First-principles data

ωB97M-V/C-PCM//B3LYP-D4 run on reaction in which H2O2 in water oxidizes the indium–arsenic bond of the InAs model cluster In(OH)2(H2O)-AsH2, multistep oxidation pathway, [etchant] = 1 M, without additional explicit water (remark: this method missed its lab check; includes the metal's uptake of water; the metal may hold too few waters) finished: ΔG(separated reactants → product complex) at 25 °C = -250.5 kJ/mol
r2SCAN ΔSCF run on amorphous InGaZnO4, Zn atom (with a share of the trapped electrons; neighbours O at 2.01, 2.09, 2.30 and 2.31 Å; nearest metal Ga at 2.40 Å; 1.72 Å from the defect) at an O vacancy holding one H (charge -1; as H on metal; the missing O was bonded to 1 In, 1 Ga and 1 Zn; nearest metals Ga at 1.7 Å, Zn at 1.7 Å, In at 2.4 Å, Ga at 2.6 Å and In at 2.9 Å) (remark: not checked against measurements; a learned potential made the glass; it may ionize in a larger cell; metals trap two of the electrons, and in HSE06 such forms are almost never as stable as charge +1; without the cell's charged background, about 0.2 eV higher per unit of positive charge) finished: Zn 2p chemical shift in binding energy, referenced to the average of all Zn sites in the defect-free film = -0.28 eV
r2SCAN ΔSCF on r2SCAN+rVV10 geometries run on bare Pt(111), Cl atom (bonded to Si, and to Pt of the surface) of intact adsorbed SiMe3Cl, coverage 0.94 per nm² (remark: its lab check passed, but had no case like this; at best metastable, as a reacted form is lower) finished: Cl 2p3/2 core-level binding energy (CLBE, Fermi-level reference, aligned to one measured peak) = 198.89 eV
LAK ΔSCF on r2SCAN geometries run on amorphous indium gallium oxide with an atomic In:Ga ratio of 2:1, O atom (neighbours In at 2.15 Å (which has 5 O), In at 2.21 Å (5 O), In at 2.22 Å (5 O), In at 2.38 Å (6 O); 2.33 Å from the defect) at an O vacancy (charge 0; the missing O was bonded to 2 In and 1 Ga; nearest metals Ga at 1.6 Å, In at 2.0 Å, In at 2.6 Å, In at 3.1 Å and In at 3.4 Å) (remark: not checked against measurements; a learned potential made the glass) finished: O 1s chemical shift in binding energy, referenced to the average of all O sites in the defect-free film = 0.22 eV
RPBE ΔSCF on r2SCAN+rVV10 geometries run on clean CoSi2(111) surface with Si–Co–Si trilayer termination, surface Si atom (bonded to 3 Co and 2 Si, and to Cl of the adsorbate; level with the adsorbate-free surface's top heavy atom) beside reacted SnCl4 (split into Cl2Sn (on Co and Si) and 2 × Cl (on Co and Si)), coverage = 0.91/nm2 (remark: its lab check passed, but had no case like this; other products may be lower) finished: Si 2p3/2 core-level binding energy (CLBE, Fermi-level reference, aligned to one measured peak) = 99.75 eV, Si 2p3/2 core-level shift with respect to the substrate line = 0.25 eV
r2SCAN molecular dynamics run on β-Si3N4(0001) with 6.0 NH2 and 6.0 NH per nm², after 6.0 exchanges per nm² of NH2 for Cl, one impact of a neutral 50 eV Ar atom, incident along the normal, on a line that passes 0.08 Å from H 0.7 Å above the top and 0.49 Å from N 0.1 Å below the top, slab at 0 K, depths below the host's highest atom, negative above it (remark: one trajectory, not a mean) finished: projectile depth at 0.8 fs = -4.60 Å, projectile depth at 5 fs = -3.95 Å, projectile depth at 9.2 fs = -3.30 Å, projectile depth at 13.4 fs = -2.66 Å, projectile depth at 17.6 fs = -2.02 Å, projectile depth at 22.1 fs = -1.40 Å
r2SCAN ΔSCF on r2SCAN+rVV10 geometries run on pristine (0001) facet of α-phase Al2O3, Cl atom (bonded to Al of the surface; one of 2 alike) of reacted WOCl4 (split into Cl2OW (on Al and O) and 2 × Cl (on Al)), coverage = 0.73/nm2 (remark: its lab check passed, but had no case like this; other products may be lower) finished: Cl 2p3/2 BE (vs. E_vac of the adsorbate-free surface, one-point calibration to experiment) = 202.98 eV
r2SCAN+rVV10 run on single nickel atom on the (100) face of rhodium (remark: this method missed its lab check on barriers) finished: lowest-barrier direction's hop activation energy = 0.839 eV
r2SCAN+rVV10 run on single Mn adatom on monolayer h-BN under 1.5% of biaxial tension finished: nearest-neighbour distance to B at the saddle point for the most facile hop = 3.52 Å, h_TS of the easiest hop (zero at the clean surface's outermost atom) = 3.46 Å, q_Bader at the saddle point of the easiest hop = 0.05 e, adatom local spin magnetic moment, magnitude, by Hirshfeld analysis at the saddle of the minimum-barrier hop = 5.02 μB
r²SCAN run on monoclinic HfO2, O vacancy adjacent to a substitutional Lu impurity at the Hf site (VO–LuHf), O site (3 × Hf, 2.04–2.14 Å), q = +1 finished: Q_O (Bader, single atom at r = 2.1 Å from the defect centre) = -1.32 e, Q_O (Bader, single atom at r = 2.2 Å from the defect centre) = -1.32 e, average partial charge from Bader analysis of 2 oxygen atoms 2.4 Å away from the defect center = -1.36 e, Q_Hf (Bader, single atom at r = 2.8 Å from the defect centre) = 2.61 e, Q_O (Bader, single atom at r = 2.8 Å from the defect centre) = -1.33 e, average partial charge from Bader analysis of 4 oxygen atoms 3.1 Å away from the defect center = -1.34 e
ωB97M-V//r2SCAN+rVV10 run on pristine InP(110) surface, etch step *PH2 + *PH → *P + PH3(g) (PH3 forming from PH2 and a neighbouring PH; once the site has reacted with 3 HBr), 1.47 nm² supercell (remark: not checked against measurements; a better way to the gas may need less; a higher saddle may lie on the way; other bonds change too; the initial surface may have a lower form; the reference surface relaxed to a lower form; the saddle covers only a later part of the step) finished: overall barrier including desorption (largest rise from any state to a later one) = 1.87 eV
PBE0-D3(BJ)//ωB97X-D3(BJ) run on gas-phase DEA to YCl3(py) forming YCl2(py)⁻ + Cl, py: pyridine (remark: not checked against measurements) finished: thermodynamic energy threshold E_thr at 0 K = 3.26 eV
ωB97M-V/SMD//B3LYP-D4 run on the first transition state in the aqueous cleavage of the Ge-Si bond of Ge(SiH3)(OH)2-SiH3 (a cluster model of SiGe) by water, 4 further explicit waters, in pure water, associative path; at this point: Ge-O forms and 2 H transfers finished: bond order (Wiberg) of the Ge–Si linkage to the departing fragment = 0.94, charge of the central Ge in Knizia's intrinsic atomic orbital scheme = 0.85 e, net atomic charge of the leaving Si from IAO population analysis = 0.40 e, Wiberg bond index of the forming Ge–O bond = 0.41
r²SCAN run on non-crystalline Ga2O3, Ga atom (with a share of the trapped electrons; neighbours O at 1.91, 1.95 and 2.01 Å; nearest metal Ga at 2.45 Å; 1.63 Å from the defect) at an O vacancy with one H 2.5 Å away (charge -1; as H on metal; the missing O was bonded to 3 Ga; the metals nearest to the vacant site are Ga at 1.1 Å, Ga at 1.6 Å, Ga at 2.5 Å, Ga at 3.1 Å and Ga at 3.4 Å) (remark: not checked against measurements; a learned potential made the glass; metals trap two of the electrons; without the cell's charged background, about 0.2 eV higher per unit of positive charge; with the core hole its sign may differ) finished: initial-state Ga 1s core-level binding energy shift relative to the Ga average in the defect-free film = 0.36 eV, Ga 1s BE shift (initial state only, same atom, defective minus pristine) = -0.06 eV
PBEsol ΔSCF on r2SCAN+rVV10 geometries run on hydroxylated m-ZrO2(-111) at a bridging OH coverage of 4.5 nm⁻², Si atom (bonded to 2 H and 2 N, and to O of the surface) of intact adsorbed SiH2(NHtBu)2, coverage = 0.75/nm2 (remark: not checked against measurements; a bond of the surface opens) finished: core-level Si 2p3/2 binding-energy shift (relative to Si bonded to 2 H and 2 N in gaseous SiH2(NHtBu)2) = -0.44 eV
LAK ΔSCF on r2SCAN geometries run on amorphous indium zinc oxide with an atomic In:Zn ratio of 2:1, defectless (remark: such values missed their lab check; a learned potential made the glass) finished: Δ⟨BE(O 1s) − BE(In 3d)⟩ vs crystalline In2O3, mean of 8 quenched samples = -0.13 eV, change in the mean O 1s − In 3d binding-energy difference relative to crystalline In2O3, lowest of 8 quenched samples = -0.19 eV, shift of the mean BE(O 1s) − BE(In 3d) versus crystalline In2O3, maximum over 8 quenched samples = -0.08 eV, 1σ scatter of the shift in mean BE(O 1s) − mean BE(In 3d) over 8 quenched structures = 0.04 eV, Δ⟨BE(O 1s) − BE(Zn 2p)⟩ vs crystalline ZnO, mean of 8 quenched samples = -0.51 eV, change in the mean O 1s − Zn 2p binding-energy difference relative to crystalline ZnO, lowest of 8 quenched samples = -0.64 eV